First-principles data

| compound | system | theory | remark | result |
|---|---|---|---|---|
| Ga-doped BaZrO3 perovskite with 1 Ga on Zr sites and 1 interstitial hydrogen per 8 f.u. | configuration: lowest-energy found, stress: none, space group: Pm, axes: pseudocubic (a ≤ b ≤ c) | PBEsol on r2SCAN+rVV10 geometries | not checked against measurements; its symmetry isn't settled | site-averaged aa component of the Ba Born effective charge tensor 2.75 e; average Born effective charge of Ba along the b axis 2.73 e; mean cc component of the Born effective charge tensor of Ba 2.78 e; site-averaged aa component of the Zr Born effective charge tensor 6.03 e; average Born effective charge of Zr along the b axis 6.04 e; mean cc component of the Born effective charge tensor of Zr 5.88 e |
| perovskite BaTiO3 with 1 La for Ba and 1 K for Ba in 8 formula units | lowest arrangement found, stress-free, space group Cm, pseudocubic axes a ≤ b ≤ c | PBEsol on r2SCAN+rVV10 geometries | not checked against measurements | site-averaged aa component of the Ba Born effective charge tensor 2.79 e; average Born effective charge of Ba along the b axis 2.79 e; mean cc component of the Born effective charge tensor of Ba 2.80 e; site-averaged aa component of the K Born effective charge tensor 1.22 e; average Born effective charge of K along the b axis 1.22 e; mean cc component of the Born effective charge tensor of K 1.22 e |